First-principles data

At the GGA-PBEsol level, Sr2CuAg (P4/mmm) shows a ρ0λ averaged over transport directions of 11.12 10⁻¹⁶ Ω m², an in-plane ρ0 × λ (⊥ c) of 11.11 10⁻¹⁶ Ω m², a ρ × λ parallel to the c axis of 11.14 10⁻¹⁶ Ω m², a Poisson's ratio (Hill) of 0.274, a polycrystalline longitudinal sound velocity of 3.269 km s⁻¹ and a S-wave velocity of the polycrystalline material of 1.825 km s⁻¹. According to GGA-PBEsol, Mg2TiAl (P4/mmm) has a ρ0λ averaged over transport directions of 15.87 10⁻¹⁶ Ω m², an in-plane ρ0 × λ (⊥ c) of 13.91 10⁻¹⁶ Ω m², a ρ × λ parallel to the c axis of 22.09 10⁻¹⁶ Ω m² and a Poisson's ratio (Hill) of 0.234. At the GGA-PBEsol level, ZrTa2Mo (P4/mmm) shows a ρ0λ averaged over transport directions of 6.903 10⁻¹⁶ Ω m², an in-plane ρ0 × λ (⊥ c) of 5.869 10⁻¹⁶ Ω m², a ρ × λ parallel to the c axis of 10.65 10⁻¹⁶ Ω m², a Poisson's ratio (Hill) of 0.384, a polycrystalline longitudinal sound velocity of 4.246 km s⁻¹ and a S-wave velocity of the polycrystalline material of 1.841 km s⁻¹. According to GGA-PBEsol, BaPdAgCd (R3m) has a ρ0λ averaged over transport directions of 16.66 10⁻¹⁶ Ω m², an in-plane ρ0 × λ (⊥ c) of 13.64 10⁻¹⁶ Ω m², a ρ × λ parallel to the c axis of 29.83 10⁻¹⁶ Ω m², a Poisson's ratio (Hill) of 0.311, a polycrystalline longitudinal sound velocity of 3.130 km s⁻¹ and a S-wave velocity of the polycrystalline material of 1.638 km s⁻¹. According to GGA-PBEsol, YAuSi (P-6m2) has a ρ0λ averaged over transport directions of 13.01 10⁻¹⁶ Ω m², an in-plane ρ0 × λ (⊥ c) of 24.96 10⁻¹⁶ Ω m², a ρ × λ parallel to the c axis of 6.644 10⁻¹⁶ Ω m², a Poisson's ratio (Hill) of 0.284, a polycrystalline longitudinal sound velocity of 4.252 km s⁻¹ and a S-wave velocity of the polycrystalline material of 2.336 km s⁻¹. According to GGA-PBEsol, PdCd2 (I4/mcm) has a ρ0λ averaged over transport directions of 15.31 10⁻¹⁶ Ω m², an in-plane ρ0 × λ (⊥ c) of 12.35 10⁻¹⁶ Ω m², a ρ × λ parallel to the c axis of 29.49 10⁻¹⁶ Ω m² and a Poisson's ratio (Hill) of 0.373. At the GGA-PBEsol level, MgCuZn (I4mm) shows a ρ0λ averaged over transport directions of 9.743 10⁻¹⁶ Ω m², an in-plane ρ0 × λ (⊥ c) of 9.339 10⁻¹⁶ Ω m², a ρ × λ parallel to the c axis of 10.67 10⁻¹⁶ Ω m², a Poisson's ratio (Hill) of 0.276, a polycrystalline longitudinal sound velocity of 4.832 km s⁻¹ and a S-wave velocity of the polycrystalline material of 2.690 km s⁻¹. According to GGA-PBEsol, MgYPd2 (P4/mmm) has a ρ0λ averaged over transport directions of 12.24 10⁻¹⁶ Ω m², an in-plane ρ0 × λ (⊥ c) of 13.79 10⁻¹⁶ Ω m², a ρ × λ parallel to the c axis of 10.00 10⁻¹⁶ Ω m², a Poisson's ratio (Hill) of 0.346, a polycrystalline longitudinal sound velocity of 4.431 km s⁻¹ and a S-wave velocity of the polycrystalline material of 2.150 km s⁻¹. At the GGA-PBEsol level, ScPd2Ag (P4/mmm) shows a ρ0λ averaged over transport directions of 46.03 10⁻¹⁶ Ω m², an in-plane ρ0 × λ (⊥ c) of 44.09 10⁻¹⁶ Ω m², a ρ × λ parallel to the c axis of 50.47 10⁻¹⁶ Ω m², a Poisson's ratio (Hill) of 0.318, a polycrystalline longitudinal sound velocity of 4.953 km s⁻¹ and a S-wave velocity of the polycrystalline material of 2.558 km s⁻¹. At the GGA-PBEsol level, PdSnS2 (R-3m) shows a ρ0λ averaged over transport directions of 9.164 10⁻¹⁶ Ω m², an in-plane ρ0 × λ (⊥ c) of 9.292 10⁻¹⁶ Ω m², a ρ × λ parallel to the c axis of 8.918 10⁻¹⁶ Ω m², a Poisson's ratio (Hill) of 0.351, a polycrystalline longitudinal sound velocity of 4.554 km s⁻¹ and a S-wave velocity of the polycrystalline material of 2.180 km s⁻¹. At the GGA-PBEsol level, ScYInGa (P4mm) shows a ρ0λ averaged over transport directions of 19.25 10⁻¹⁶ Ω m², an in-plane ρ0 × λ (⊥ c) of 19.06 10⁻¹⁶ Ω m², a ρ × λ parallel to the c axis of 19.64 10⁻¹⁶ Ω m², a Poisson's ratio (Hill) of 0.325, a polycrystalline longitudinal sound velocity of 4.268 km s⁻¹ and a S-wave velocity of the polycrystalline material of 2.172 km s⁻¹. At the GGA-PBEsol level, LaZnIn2 (P4/mmm) shows a ρ0λ averaged over transport directions of 17.01 10⁻¹⁶ Ω m², an in-plane ρ0 × λ (⊥ c) of 16.43 10⁻¹⁶ Ω m², a ρ × λ parallel to the c axis of 18.31 10⁻¹⁶ Ω m², a Poisson's ratio (Hill) of 0.240, a polycrystalline longitudinal sound velocity of 3.866 km s⁻¹ and a S-wave velocity of the polycrystalline material of 2.262 km s⁻¹.